DFT results

AgMgPS4 in Pna21 by r²SCAN => bulk modulus K 35 GPa
ScRu3Al2 in Cmmm, No. 65 by r²SCAN => bulk modulus K 183 GPa
Tl23Cu8MoBr48 in P1 by r2SCAN+U+rVV10 => bulk modulus K 27 GPa
Hg4GeS6 in Cc by r2SCAN+rVV10 => bulk modulus K 43 GPa
bismuth monotelluride in P-3m1, No. 164 by r²SCAN => bulk modulus K 24 GPa
La3ThRu6Os2 in R-3m, No. 166 by r²SCAN => bulk modulus K 165 GPa
Pb2Y2O7 in Fd-3m by r²SCAN => bulk modulus K 158 GPa
Hf3NiPdPtAlSnSb in Cm, No. 8 by r²SCAN => bulk modulus K 140 GPa